Simulation summary

We ran binary-encounter-Bethe (BEB) theory on G0W0 levels//ωB97X-D3(BJ) on gaseous SnI (name: tin monoiodide) (remark: not checked against measurements) and found that its k_ion (Maxwellian electrons, kBT = 2 eV) is 1.4e-15 m³/s, its k_ion (Maxwellian electrons, kBT = 3 eV) is 7.3e-15 m³/s, its k_ion (Maxwellian electrons, kBT = 5 eV) is 3.2e-14 m³/s and its k_ion (Maxwellian electrons, kBT = 10 eV) is 1.2e-13 m³/s. We ran binary-encounter-Bethe (BEB) theory on G0W0 levels//ωB97X-D3(BJ) on gaseous MoOCl(OtBu) (name: (tert-butoxo)chlorooxomolybdenum) (remark: not checked against measurements) and found that its k_ion (Maxwellian electrons, kBT = 2 eV) is 4.8e-16 m³/s, its k_ion (Maxwellian electrons, kBT = 3 eV) is 4.1e-15 m³/s, its k_ion (Maxwellian electrons, kBT = 5 eV) is 2.8e-14 m³/s and its k_ion (Maxwellian electrons, kBT = 10 eV) is 1.5e-13 m³/s. When gaseous Se(SiH3) (name: (silyl)selenium) is calculated with binary-encounter-Bethe (BEB) theory on G0W0 levels//ωB97X-D3(BJ) (remark: not checked against measurements), the k_ion (Maxwellian electrons, kBT = 2 eV) is 3.8e-16 m³/s, the k_ion (Maxwellian electrons, kBT = 3 eV) is 2.9e-15 m³/s, the k_ion (Maxwellian electrons, kBT = 5 eV) is 1.7e-14 m³/s and the k_ion (Maxwellian electrons, kBT = 10 eV) is 7.8e-14 m³/s. We ran binary-encounter-Bethe (BEB) theory on G0W0 levels//ωB97X-D3(BJ) on gaseous Nb(tBu)F4 (name: (tert-butyl)tetrafluoroniobium) (remark: not checked against measurements) and found that its k_ion (Maxwellian electrons, kBT = 2 eV) is 1.9e-16 m³/s, its k_ion (Maxwellian electrons, kBT = 3 eV) is 2e-15 m³/s, its k_ion (Maxwellian electrons, kBT = 5 eV) is 1.7e-14 m³/s and its k_ion (Maxwellian electrons, kBT = 10 eV) is 1.1e-13 m³/s. When gaseous PtF3 (name: platinum trifluoride) is calculated with binary-encounter-Bethe (BEB) theory on G0W0 levels//ωB97X-D3(BJ) (remark: not checked against measurements), the k_ion (Maxwellian electrons, kBT = 2 eV) is 6.2e-17 m³/s, the k_ion (Maxwellian electrons, kBT = 3 eV) is 7.7e-16 m³/s, the k_ion (Maxwellian electrons, kBT = 5 eV) is 7e-15 m³/s and the k_ion (Maxwellian electrons, kBT = 10 eV) is 4.6e-14 m³/s. We ran binary-encounter-Bethe (BEB) theory on Hartree-Fock orbitals with an ωB97M-V threshold on gaseous RuBr3 (name: ruthenium tribromide) (remark: not checked against measurements) and found that its k_ion (Maxwellian electrons, kBT = 2 eV) is 3.9e-16 m³/s, its k_ion (Maxwellian electrons, kBT = 3 eV) is 3.4e-15 m³/s and its k_ion (Maxwellian electrons, kBT = 5 eV) is 2.3e-14 m³/s. We ran binary-encounter-Bethe (BEB) theory on G0W0 levels//ωB97X-D3(BJ) on gaseous W(N2) (name: (dinitrogen)tungsten) (remark: not checked against measurements; a ground state's spin is unsure) and found that its k_ion (Maxwellian electrons, kBT = 2 eV) is 2.1e-15 m³/s, its k_ion (Maxwellian electrons, kBT = 3 eV) is 9.1e-15 m³/s, its k_ion (Maxwellian electrons, kBT = 5 eV) is 3.4e-14 m³/s and its k_ion (Maxwellian electrons, kBT = 10 eV) is 1.1e-13 m³/s. We ran binary-encounter-Bethe (BEB) theory on G0W0 levels//ωB97X-D3(BJ) on gaseous CoCp(CO)(OH2) (name: aqua(carbonyl)(cyclopentadienyl)cobalt) (remark: not checked against measurements; a ground state's spin is unsure) and found that its k_ion (Maxwellian electrons, kBT = 2 eV) is 1.2e-15 m³/s, its k_ion (Maxwellian electrons, kBT = 3 eV) is 6.5e-15 m³/s, its k_ion (Maxwellian electrons, kBT = 5 eV) is 3.3e-14 m³/s and its k_ion (Maxwellian electrons, kBT = 10 eV) is 1.5e-13 m³/s. When gaseous pyridine is calculated with binary-encounter-Bethe (BEB) theory on Hartree-Fock orbitals with an ωB97M-V threshold (remark: not checked against measurements), the k_ion (Maxwellian electrons, kBT = 2 eV) is 3.6e-16 m³/s and the k_ion (Maxwellian electrons, kBT = 3 eV) is 2.7e-15 m³/s. We ran binary-encounter-Bethe (BEB) theory on G0W0 levels//ωB97X-D3(BJ) on gaseous Si(iPr)3 (name: triisopropylsilicon) (remark: not checked against measurements) and found that its k_ion (Maxwellian electrons, kBT = 2 eV) is 1.1e-15 m³/s, its k_ion (Maxwellian electrons, kBT = 3 eV) is 7.4e-15 m³/s, its k_ion (Maxwellian electrons, kBT = 5 eV) is 4.5e-14 m³/s and its k_ion (Maxwellian electrons, kBT = 10 eV) is 2.3e-13 m³/s. We ran binary-encounter-Bethe (BEB) theory on G0W0 levels//ωB97X-D3(BJ) on gaseous SnCl3(NEtMe) (name: trichloro(ethylmethylamido)tin) (remark: not checked against measurements) and found that its k_ion (Maxwellian electrons, kBT = 2 eV) is 4.7e-16 m³/s, its k_ion (Maxwellian electrons, kBT = 3 eV) is 4.3e-15 m³/s, its k_ion (Maxwellian electrons, kBT = 5 eV) is 3.1e-14 m³/s and its k_ion (Maxwellian electrons, kBT = 10 eV) is 1.7e-13 m³/s. When gaseous FeO(OH) (name: hydroxooxoiron) is calculated with binary-encounter-Bethe (BEB) theory on Hartree-Fock orbitals with an ωB97M-V threshold (remark: not checked against measurements; its ionization threshold is unsure; a ground state's spin is unsure), the k_ion (Maxwellian electrons, kBT = 2 eV) is 8.2e-17 m³/s and the k_ion (Maxwellian electrons, kBT = 3 eV) is 8e-16 m³/s.